Relaxed structures from a DFT study of Ga on Si's site next to Si on C's site in SiC (P63mc)

They can include metastable forms and reference structures, such as a clean host or a free molecule. Learned potentials proposed many of the starting structures, and made any amorphous part.

A periodic cell (C199GaSi200, net moment 1 μB), relaxed in r2SCAN:
400
Lattice="15.3893 0 0 -7.6947 13.3275 0 0 0 20.1545" pbc="T T T"
Si -1.539 7.995 0
Si 1.538 7.995 0
Si 7.694 8.004 0
Si -3.074 10.662 0.001
Si 0 10.662 0.001
Si 3.074 10.662 0.001
C 1.666 2.733 1.836
C 13.723 2.733 1.836
C 3.167 0.004 1.891
C 6.182 0.002 1.887
C 9.207 0.002 1.887
C 12.221 0.004 1.891
C 4.645 2.67 1.888
C 7.694 2.671 1.888
C 10.744 2.67 1.888
C 0 5.324 1.889
C 6.161 5.336 1.887
C 9.228 5.336 1.887
C 3.099 5.352 1.883
C 12.29 5.352 1.883
C -1.537 7.992 1.89
C 1.537 7.992 1.89
C 4.611 7.984 1.887
C 7.694 8.003 1.892
C 10.778 7.984 1.887
C -6.124 10.614 1.892
C 6.123 10.614 1.892
C -3.067 10.657 1.893
C 0 10.659 1.891
C 3.066 10.657 1.893
Si 7.694 13.3 1.852
Si 3.111 1.788 2.523
Si 6.168 1.78 2.519
Si 9.22 1.78 2.519
Si 12.278 1.788 2.523
Si 4.627 4.446 2.518
Si 7.694 4.445 2.518
Si 10.762 4.446 2.518
Si -1.573 4.465 2.512
Si 1.572 4.465 2.512
Si -3.079 7.109 2.522
Si 0 7.101 2.52
Si 3.078 7.109 2.522
Si 6.157 7.108 2.521
Si 9.232 7.108 2.521
Si -4.593 9.741 2.525
Si 4.592 9.741 2.525
Si -1.532 9.766 2.522
Si 1.532 9.766 2.522
Si 7.694 9.775 2.536
Si -3.024 12.44 2.522
Si 0 12.436 2.522
Si 3.023 12.44 2.522
Ga 0 2.104 2.646
Si -5.927 12.34 2.627
Si 5.927 12.34 2.627
C 3.081 1.772 4.426
C 6.158 1.775 4.418
C 9.23 1.775 4.418
C 12.308 1.772 4.426
C -1.544 4.435 4.416
C 1.544 4.435 4.416
C 4.619 4.441 4.416
C 7.694 4.442 4.416
C 10.77 4.441 4.416
C -3.077 7.103 4.418
C 0 7.101 4.416
C 3.076 7.103 4.418
C 6.156 7.108 4.418
C 9.233 7.108 4.418
C -4.61 9.763 4.422
C -1.536 9.767 4.418
C 1.536 9.767 4.418
C 4.609 9.763 4.422
C 7.694 9.778 4.432
C -3.065 12.435 4.422
C 0 12.435 4.419
C 3.064 12.435 4.422
C -6.113 12.414 4.491
C 6.112 12.414 4.491
C 0 1.787 4.574
Si 6.162 0 5.046
Si 9.227 0 5.046
Si 4.62 2.664 5.043
Si 7.694 2.666 5.041
Si 10.769 2.664 5.043
Si 0 5.322 5.037
Si 3.079 5.326 5.042
Si 6.156 5.329 5.04
Si 9.232 5.329 5.04
Si 12.31 5.326 5.042
Si -1.538 7.99 5.041
Si 1.537 7.99 5.041
Si 4.613 7.988 5.045
Si 7.694 7.994 5.045
Si 10.775 7.988 5.045
Si -3.072 10.657 5.044
Si 0 10.658 5.042
Si 3.071 10.657 5.044
Si 3.103 0.001 5.074
Si 12.286 0.001 5.074
Si 1.551 2.664 5.082
Si 13.838 2.664 5.082
Si -6.144 10.642 5.075
Si 6.144 10.642 5.075
Si 7.694 13.317 5.058
C 6.158 0 6.934
C 9.231 0 6.934
C 4.621 2.665 6.934
C 7.694 2.665 6.931
C 10.768 2.665 6.934
C 0 5.325 6.929
C 3.08 5.328 6.932
C 6.156 5.33 6.93
C 9.233 5.33 6.93
C 12.309 5.328 6.932
C -1.539 7.992 6.93
C 1.538 7.992 6.93
C 4.616 7.992 6.933
C 7.694 7.992 6.934
C 10.773 7.992 6.933
C -3.076 10.659 6.933
C 0 10.659 6.931
C 3.076 10.659 6.933
C 7.694 13.312 6.95
C 3.089 0.001 6.953
C 12.3 0.001 6.953
C 1.553 2.669 6.963
C 13.836 2.669 6.963
C 6.153 10.649 6.953
C 9.236 10.649 6.953
Si 1.541 0.885 7.573
Si 4.623 0.891 7.572
Si 7.694 0.889 7.563
Si 10.765 0.891 7.572
Si 13.848 0.885 7.573
Si 0 3.552 7.57
Si 3.086 3.555 7.575
Si 6.157 3.554 7.562
Si 9.231 3.554 7.562
Si 12.303 3.555 7.575
Si -1.539 6.215 7.559
Si 1.539 6.215 7.559
Si 4.617 6.216 7.562
Si 7.694 6.216 7.561
Si 10.772 6.216 7.562
Si -3.077 8.881 7.561
Si 0 8.882 7.56
Si 3.076 8.881 7.561
Si 6.155 8.875 7.572
Si 9.234 8.875 7.572
Si -4.613 11.547 7.57
Si -1.538 11.549 7.562
Si 1.537 11.549 7.562
Si 4.613 11.547 7.57
Si 7.694 11.54 7.577
C 1.539 0.886 9.464
C 4.62 0.89 9.463
C 7.694 0.889 9.457
C 10.769 0.89 9.463
C 13.849 0.886 9.464
C 0 3.554 9.462
C 3.083 3.555 9.466
C 6.157 3.554 9.457
C 9.232 3.554 9.457
C 12.305 3.555 9.466
C -1.54 6.218 9.455
C 1.539 6.218 9.455
C 4.617 6.218 9.456
C 7.694 6.218 9.456
C 10.771 6.218 9.456
C -3.078 8.883 9.456
C 0 8.884 9.455
C 3.077 8.883 9.456
C 6.155 8.879 9.463
C 9.233 8.879 9.463
C -4.615 11.548 9.462
C -1.538 11.55 9.456
C 1.538 11.55 9.456
C 4.615 11.548 9.462
C 7.694 11.545 9.467
Si 3.08 -0.001 10.081
Si 6.158 0 10.08
Si 9.231 0 10.08
Si 12.309 -0.001 10.081
Si 1.541 2.666 10.08
Si 4.62 2.667 10.084
Si 7.694 2.666 10.079
Si 10.768 2.667 10.084
Si 13.848 2.666 10.08
Si -3.08 5.332 10.081
Si 0 5.331 10.078
Si 3.079 5.332 10.081
Si 6.156 5.33 10.079
Si 9.233 5.33 10.079
Si -4.616 7.993 10.08
Si -1.539 7.995 10.077
Si 1.538 7.995 10.077
Si 4.616 7.993 10.08
Si 7.694 7.992 10.083
Si -6.155 10.658 10.083
Si -3.076 10.66 10.079
Si 0 10.661 10.078
Si 3.076 10.66 10.079
Si 6.154 10.658 10.083
Si 7.694 13.325 10.082
C 0 0 11.968
C 3.08 0 11.967
C 6.158 0 11.967
C 9.231 0 11.967
C 12.309 0 11.967
C -1.54 2.667 11.967
C 1.54 2.667 11.967
C 4.619 2.667 11.969
C 7.694 2.666 11.967
C 10.77 2.667 11.969
C -3.079 5.333 11.967
C 0 5.334 11.965
C 3.079 5.333 11.967
C 6.156 5.332 11.967
C 9.233 5.332 11.967
C -4.616 7.996 11.967
C -1.539 7.997 11.966
C 1.538 7.997 11.966
C 4.616 7.996 11.967
C 7.694 7.995 11.969
C -6.155 10.66 11.969
C -3.076 10.661 11.966
C 0 10.661 11.967
C 3.075 10.661 11.966
C 6.154 10.66 11.969
Si 0 1.778 12.592
Si 3.08 1.778 12.594
Si 6.157 1.777 12.597
Si 9.232 1.777 12.597
Si 12.309 1.778 12.594
Si -1.539 4.446 12.593
Si 1.539 4.446 12.593
Si 4.617 4.444 12.597
Si 7.694 4.443 12.597
Si 10.772 4.444 12.597
Si -3.077 7.109 12.597
Si 0 7.109 12.596
Si 3.077 7.109 12.597
Si 6.155 7.108 12.598
Si 9.234 7.108 12.598
Si -4.614 9.772 12.594
Si -1.538 9.773 12.597
Si 1.538 9.773 12.597
Si 4.614 9.772 12.594
Si 7.694 9.772 12.595
Si -6.155 12.439 12.593
Si -3.075 12.437 12.593
Si 0 12.438 12.597
Si 3.074 12.437 12.593
Si 6.154 12.439 12.593
C 0 1.781 14.484
C 3.08 1.779 14.486
C 6.157 1.777 14.49
C 9.232 1.777 14.49
C 12.309 1.779 14.486
C 4.617 4.445 14.491
C 7.694 4.444 14.491
C 10.772 4.445 14.491
C -1.54 4.45 14.484
C 1.539 4.45 14.484
C -3.078 7.112 14.491
C 0 7.111 14.491
C 3.077 7.112 14.491
C 6.155 7.11 14.492
C 9.234 7.11 14.492
C -4.613 9.773 14.487
C -1.538 9.774 14.492
C 1.537 9.774 14.492
C 4.612 9.773 14.487
C 7.694 9.775 14.488
C -6.154 12.44 14.485
C -3.073 12.437 14.485
C 0 12.438 14.491
C 3.072 12.437 14.485
C 6.154 12.44 14.485
Si 0 0.003 15.101
Si 3.085 -0.001 15.099
Si 6.157 0 15.113
Si 9.232 0 15.113
Si 12.304 -0.001 15.099
Si -1.54 2.675 15.098
Si 1.54 2.675 15.098
Si 4.619 2.667 15.11
Si 7.694 2.667 15.113
Si 10.77 2.667 15.11
Si -3.078 5.336 15.11
Si 0 5.335 15.111
Si 3.078 5.336 15.11
Si 6.156 5.333 15.114
Si 9.233 5.333 15.114
Si -4.616 7.999 15.113
Si -1.539 7.998 15.115
Si 1.538 7.998 15.115
Si 4.615 7.999 15.113
Si 7.694 7.999 15.113
Si -6.151 10.661 15.101
Si -3.076 10.662 15.112
Si 0 10.662 15.115
Si 3.075 10.662 15.112
Si 6.15 10.661 15.101
C 0 0.005 16.992
C 6.158 0.001 17.001
C 9.23 0.001 17.001
C -1.543 2.682 16.978
C 1.543 2.682 16.978
C 4.621 2.668 16.996
C 7.694 2.668 17.001
C 10.768 2.668 16.996
C -3.08 5.339 16.997
C 0 5.335 17
C 3.079 5.339 16.997
C 6.157 5.335 17.002
C 9.232 5.335 17.002
C -4.616 8 17.002
C -1.539 7.999 17.004
C 1.538 7.999 17.004
C 4.616 8 17.002
C 7.694 8.001 17.003
C -6.146 10.659 16.985
C -3.076 10.663 17.003
C 0 10.663 17.005
C 3.075 10.663 17.003
C 6.146 10.659 16.985
C -4.603 13.325 16.98
C 4.602 13.325 16.98
Si 1.568 0.908 17.579
Si 4.622 0.892 17.628
Si 7.694 0.892 17.632
Si 10.766 0.892 17.628
Si 13.821 0.908 17.579
Si 0 3.557 17.624
Si 3.086 3.563 17.62
Si 6.157 3.558 17.632
Si 9.231 3.558 17.632
Si 12.303 3.563 17.62
Si -1.54 6.221 17.633
Si 1.539 6.221 17.633
Si 4.618 6.224 17.631
Si 7.694 6.224 17.634
Si 10.771 6.224 17.631
Si -3.077 8.887 17.634
Si 0 8.886 17.636
Si 3.077 8.887 17.634
Si 6.154 8.887 17.631
Si 9.235 8.887 17.631
Si 7.694 11.529 17.585
Si -4.614 11.554 17.625
Si -1.538 11.552 17.634
Si 1.537 11.552 17.634
Si 4.614 11.554 17.625
C 1.586 0.918 19.451
C 4.625 0.892 19.525
C 7.694 0.894 19.526
C 10.764 0.892 19.525
C 13.803 0.918 19.451
C 0 3.552 19.523
C 3.095 3.568 19.507
C 6.16 3.56 19.526
C 9.229 3.56 19.526
C 12.294 3.568 19.507
C -1.54 6.22 19.529
C 1.54 6.22 19.529
C 4.621 6.226 19.525
C 7.694 6.227 19.53
C 10.768 6.226 19.525
C -3.077 8.886 19.531
C 0 8.885 19.532
C 3.076 8.886 19.531
C 6.154 8.889 19.529
C 9.235 8.889 19.529
C 7.694 11.517 19.467
C -4.614 11.554 19.526
C -1.537 11.552 19.531
C 1.537 11.552 19.531
C 4.613 11.554 19.526
Si 0 0.027 19.855
Si 3.089 0.003 20.146
Si 12.3 0.003 20.146
Si 1.56 2.681 20.132
Si 4.623 2.672 20.15
Si 10.766 2.672 20.15
Si 13.829 2.681 20.132
Si 3.085 5.337 20.147
Si 12.304 5.337 20.147
Si -6.15 10.666 20.147
Si 6.149 10.666 20.147
Si 6.162 0.003 20.152
Si 9.227 0.003 20.152
Si 7.694 2.67 20.152
Si 0 5.328 20.152
Si 6.158 5.336 20.152
Si 9.231 5.336 20.152
Si -4.616 7.998 20.151
Si 4.616 7.998 20.151

A periodic cell (C199GaSi200, charge -1), relaxed in r2SCAN:
400
Lattice="15.3893 0 0 -7.6947 13.3275 0 0 0 20.1545" pbc="T T T"
Si 6.159 0.003 0
Si 9.23 0.003 0
Si 1.556 2.679 -0.001
Si 4.619 2.67 -0.001
Si 7.694 2.668 -0.001
Si 10.77 2.67 -0.001
Si 13.832 2.679 -0.001
Si 0 5.327 0.005
Si 3.084 5.335 -0.001
Si 12.305 5.335 -0.001
Si -1.539 7.994 0.002
Si 1.539 7.994 0.002
Si 4.616 7.994 -0.001
Si 7.694 7.999 -0.001
Si 10.773 7.994 -0.001
Si -3.078 10.662 0.002
Si 0 10.662 0.002
Si 3.077 10.662 0.002
C 1.674 2.77 1.846
C 13.715 2.77 1.846
Si 0 0.011 1.876
C 3.157 0.002 1.891
C 6.179 0.002 1.888
C 9.209 0.002 1.888
C 12.232 0.002 1.891
C 4.642 2.669 1.889
C 7.694 2.669 1.888
C 10.747 2.669 1.889
C 0 5.335 1.892
C 6.16 5.333 1.887
C 9.229 5.333 1.887
C 3.1 5.365 1.887
C 12.289 5.365 1.887
C -4.609 7.98 1.888
C -1.538 7.996 1.891
C 1.538 7.996 1.891
C 4.608 7.98 1.888
C 7.694 7.993 1.89
C -6.115 10.589 1.891
C 6.114 10.589 1.891
C -3.069 10.657 1.893
C 0 10.661 1.891
C 3.068 10.657 1.893
Si 3.091 1.794 2.519
Si 6.164 1.78 2.518
Si 9.225 1.78 2.518
Si 12.298 1.794 2.519
Si 4.621 4.447 2.516
Si 7.694 4.444 2.517
Si 10.768 4.447 2.516
Si -1.575 4.467 2.51
Si 1.575 4.467 2.51
Si -3.081 7.111 2.52
Si 0 7.104 2.519
Si 3.081 7.111 2.52
Si 6.155 7.106 2.518
Si 9.234 7.106 2.518
Si -4.597 9.734 2.52
Si 4.596 9.734 2.52
Si -1.534 9.769 2.52
Si 1.534 9.769 2.52
Si 7.694 9.77 2.528
Si -3.036 12.443 2.52
Si 0 12.439 2.521
Si 3.035 12.443 2.52
Ga 0 2.059 2.626
Si -5.96 12.322 2.6
Si 5.96 12.322 2.6
C 3.075 1.776 4.426
C 6.157 1.777 4.418
C 9.232 1.777 4.418
C 12.314 1.776 4.426
C -1.546 4.446 4.418
C 1.545 4.446 4.418
C 4.618 4.443 4.416
C 7.694 4.443 4.416
C 10.771 4.443 4.416
C -3.078 7.107 4.419
C 0 7.107 4.417
C 3.077 7.107 4.419
C 6.155 7.107 4.417
C 9.234 7.107 4.417
C -4.611 9.763 4.421
C -1.537 9.771 4.418
C 1.536 9.771 4.418
C 4.61 9.763 4.421
C 7.694 9.776 4.428
C -3.067 12.438 4.42
C 0 12.438 4.419
C 3.066 12.438 4.42
C -6.117 12.415 4.48
C 6.117 12.415 4.48
C 0 1.81 4.594
Si 0 0.007 5.041
Si 6.159 0.001 5.042
Si 9.229 0.001 5.042
Si 4.613 2.665 5.039
Si 7.694 2.666 5.039
Si 10.775 2.665 5.039
Si -3.077 5.329 5.041
Si 0 5.325 5.033
Si 3.077 5.329 5.041
Si 6.155 5.33 5.038
Si 9.234 5.33 5.038
Si -4.614 7.991 5.043
Si -1.538 7.993 5.039
Si 1.537 7.993 5.039
Si 4.614 7.991 5.043
Si 7.694 7.996 5.041
Si -3.075 10.66 5.04
Si 0 10.661 5.04
Si 3.074 10.66 5.04
Si 3.094 0.003 5.062
Si 12.295 0.003 5.062
Si -1.54 2.674 5.08
Si 1.54 2.674 5.08
Si -6.146 10.648 5.067
Si 6.146 10.648 5.067
C 3.087 0.003 6.949
C 6.157 0.001 6.933
C 9.232 0.001 6.933
C 12.302 0.003 6.949
C 4.62 2.667 6.934
C 7.694 2.666 6.93
C 10.768 2.667 6.934
C 0 5.329 6.93
C 3.081 5.331 6.934
C 6.156 5.331 6.93
C 9.233 5.331 6.93
C 12.308 5.331 6.934
C -1.539 7.995 6.93
C 1.538 7.995 6.93
C 4.617 7.994 6.934
C 7.694 7.993 6.933
C 10.772 7.994 6.934
C -3.077 10.661 6.931
C 0 10.661 6.93
C 3.077 10.661 6.931
C 7.694 13.315 6.946
C 1.557 2.675 6.968
C 13.832 2.675 6.968
C 6.154 10.65 6.951
C 9.235 10.65 6.951
Si 1.539 0.889 7.567
Si 4.62 0.892 7.568
Si 7.694 0.89 7.561
Si 10.768 0.892 7.568
Si 13.85 0.889 7.567
Si 0 3.553 7.569
Si 3.086 3.557 7.576
Si 6.157 3.554 7.559
Si 9.232 3.554 7.559
Si 12.303 3.557 7.576
Si -1.539 6.217 7.558
Si 1.539 6.217 7.558
Si 4.617 6.218 7.561
Si 7.694 6.218 7.559
Si 10.772 6.218 7.561
Si -3.078 8.883 7.559
Si 0 8.884 7.558
Si 3.077 8.883 7.559
Si 6.155 8.878 7.568
Si 9.233 8.878 7.568
Si -4.616 11.55 7.565
Si 4.615 11.55 7.565
Si 7.694 11.546 7.571
Si -1.539 11.551 7.559
Si 1.538 11.551 7.559
C 1.539 0.888 9.463
C 4.62 0.891 9.462
C 7.694 0.89 9.456
C 10.769 0.891 9.462
C 13.849 0.888 9.463
C 0 3.556 9.464
C 3.085 3.557 9.468
C 6.157 3.555 9.456
C 9.232 3.555 9.456
C 12.304 3.557 9.468
C -1.54 6.219 9.456
C 1.54 6.219 9.456
C 4.618 6.219 9.457
C 7.694 6.218 9.456
C 10.771 6.219 9.457
C -3.078 8.884 9.456
C 0 8.885 9.455
C 3.078 8.884 9.456
C 6.156 8.88 9.462
C 9.233 8.88 9.462
C -4.616 11.549 9.46
C 4.615 11.549 9.46
C 7.694 11.546 9.465
C -1.539 11.551 9.455
C 1.538 11.551 9.455
Si 0 -0.001 10.08
Si 3.079 0.001 10.079
Si 6.157 0.001 10.079
Si 9.232 0.001 10.079
Si 12.31 0.001 10.079
Si 1.541 2.667 10.079
Si 4.62 2.667 10.083
Si 7.694 2.666 10.078
Si 10.769 2.667 10.083
Si 13.848 2.667 10.079
Si -3.08 5.333 10.081
Si 0 5.332 10.078
Si 3.08 5.333 10.081
Si 6.156 5.331 10.078
Si 9.233 5.331 10.078
Si -4.617 7.995 10.079
Si -1.539 7.996 10.077
Si 1.539 7.996 10.077
Si 4.616 7.995 10.079
Si 7.694 7.993 10.081
Si -6.155 10.659 10.08
Si -3.077 10.661 10.077
Si 0 10.662 10.077
Si 3.076 10.661 10.077
Si 6.155 10.659 10.08
C 0 0 11.967
C 3.08 0 11.967
C 6.157 0 11.966
C 9.231 0 11.966
C 12.309 0 11.967
C -1.54 2.667 11.967
C 1.54 2.667 11.967
C 4.619 2.666 11.97
C 7.694 2.666 11.967
C 10.769 2.666 11.97
C -3.079 5.334 11.968
C 0 5.334 11.966
C 3.078 5.334 11.968
C 6.156 5.331 11.967
C 9.233 5.331 11.967
C -4.616 7.996 11.967
C -1.539 7.997 11.966
C 1.538 7.997 11.966
C 4.616 7.996 11.967
C 7.694 7.995 11.968
C -6.154 10.66 11.967
C -3.076 10.661 11.965
C 0 10.662 11.966
C 3.075 10.661 11.965
C 6.154 10.66 11.967
Si 0 1.778 12.593
Si 3.079 1.778 12.595
Si 6.157 1.777 12.598
Si 9.232 1.777 12.598
Si 12.31 1.778 12.595
Si -1.539 4.446 12.594
Si 1.539 4.446 12.594
Si 4.617 4.444 12.598
Si 7.694 4.443 12.597
Si 10.772 4.444 12.598
Si -3.077 7.109 12.597
Si 0 7.109 12.597
Si 3.077 7.109 12.598
Si 6.155 7.108 12.597
Si 9.234 7.108 12.597
Si -4.614 9.772 12.594
Si -1.538 9.773 12.597
Si 1.538 9.773 12.597
Si 4.614 9.772 12.594
Si 7.694 9.773 12.595
Si -6.155 12.439 12.593
Si -3.076 12.438 12.594
Si 0 12.438 12.597
Si 3.075 12.438 12.594
Si 6.155 12.439 12.593
C 0 1.78 14.484
C 3.079 1.778 14.487
C 6.157 1.776 14.491
C 9.232 1.776 14.491
C 12.31 1.778 14.487
C -1.539 4.448 14.485
C 1.539 4.448 14.485
C 4.617 4.444 14.491
C 7.694 4.443 14.491
C 10.772 4.444 14.491
C -3.077 7.11 14.491
C 0 7.11 14.492
C 3.077 7.11 14.491
C 6.155 7.109 14.492
C 9.234 7.109 14.492
C -4.612 9.772 14.485
C -1.538 9.773 14.492
C 1.537 9.773 14.492
C 4.611 9.772 14.485
C 7.694 9.773 14.487
C -6.154 12.439 14.484
C -3.073 12.437 14.485
C 0 12.438 14.491
C 3.073 12.437 14.485
C 6.154 12.439 14.484
Si 0 0.001 15.105
Si 6.157 -0.001 15.114
Si 9.232 -0.001 15.114
Si -1.539 2.673 15.103
Si 1.539 2.673 15.103
Si 4.618 2.666 15.112
Si 7.694 2.666 15.115
Si 10.771 2.666 15.112
Si -3.078 5.334 15.113
Si 0 5.333 15.115
Si 3.077 5.334 15.113
Si 6.155 5.332 15.115
Si 9.233 5.332 15.115
Si -4.615 7.997 15.114
Si -1.539 7.997 15.117
Si 1.538 7.997 15.117
Si 4.615 7.997 15.114
Si 7.694 7.997 15.114
Si -6.15 10.66 15.102
Si -3.076 10.662 15.114
Si 0 10.662 15.117
Si 3.076 10.662 15.114
Si 6.15 10.66 15.102
Si -4.611 13.325 15.103
Si 4.611 13.325 15.103
C 0 0.001 16.991
C 6.158 0 17.002
C 9.231 0 17.002
C -1.542 2.679 16.982
C 1.542 2.679 16.982
C 4.62 2.666 16.996
C 7.694 2.666 17.002
C 10.769 2.666 16.996
C -3.079 5.337 16.997
C 0 5.333 17.002
C 3.079 5.337 16.997
C 6.156 5.332 17.002
C 9.233 5.332 17.002
C -4.616 7.997 17.001
C -1.539 7.997 17.005
C 1.538 7.997 17.005
C 4.615 7.997 17.001
C 7.694 7.997 17.001
C -6.145 10.655 16.981
C -3.076 10.662 17.003
C 0 10.662 17.005
C 3.076 10.662 17.003
C 6.145 10.655 16.981
C -4.605 13.324 16.982
C 4.604 13.324 16.982
Si 1.563 0.904 17.592
Si 4.62 0.89 17.632
Si 7.694 0.89 17.634
Si 10.769 0.89 17.632
Si 13.826 0.904 17.592
Si 0 3.554 17.633
Si 3.084 3.56 17.626
Si 6.156 3.555 17.634
Si 9.233 3.555 17.634
Si 12.305 3.56 17.626
Si -1.539 6.219 17.636
Si 1.539 6.219 17.636
Si 4.617 6.221 17.633
Si 7.694 6.221 17.634
Si 10.772 6.221 17.633
Si -3.078 8.885 17.636
Si 0 8.885 17.638
Si 3.077 8.885 17.636
Si 6.154 8.884 17.631
Si 9.235 8.884 17.631
Si 7.694 11.523 17.588
Si -4.617 11.552 17.628
Si -1.539 11.551 17.636
Si 1.538 11.551 17.636
Si 4.616 11.552 17.628
C 1.58 0.913 19.46
C 4.623 0.89 19.526
C 7.694 0.891 19.526
C 10.766 0.89 19.526
C 13.809 0.913 19.46
C 0 3.553 19.528
C 3.093 3.566 19.509
C 6.159 3.557 19.527
C 9.23 3.557 19.527
C 12.296 3.566 19.509
C -1.54 6.22 19.53
C 1.54 6.22 19.53
C 4.62 6.223 19.524
C 7.694 6.222 19.528
C 10.769 6.223 19.524
C -3.078 8.885 19.531
C 0 8.885 19.532
C 3.077 8.885 19.531
C 6.153 8.882 19.526
C 9.236 8.882 19.526
C 7.694 11.502 19.454
C -4.616 11.551 19.527
C -1.538 11.551 19.531
C 1.538 11.551 19.531
C 4.616 11.551 19.527
Si 0 -0.001 19.894
Si 3.081 0.002 20.152
Si 12.307 0.002 20.152
Si 6.157 5.333 20.152
Si 9.232 5.333 20.152
Si -6.154 10.659 20.15
Si 6.153 10.659 20.15
